Computed values

Formula  Symmetry  Case  Method  Remark  Result
Al6Cu2Ru  P-3m1  (11-20) facet, 8.1 Å film  HSE06  -  density of states within about 0.2 eV of the Fermi level 0.346 states/eV per atom
MgN2Zr  I41/amd  (110) facet, 14.1 Å film  mTASK  -  calculated smallest direct gap 1.756 eV
silver thioarsenate (Ag3AsS4)  I-42m  (100) facet, 5.6 Å film  HSE06  -  calculated smallest direct gap 2.819 eV
LiNbO3-type magnesium titanate  R3c  Zr(Ti) defect, 1 in 8  HSE06  doubtful: it includes the strain energy of another functional's geometry  substitution energy -0.6 eV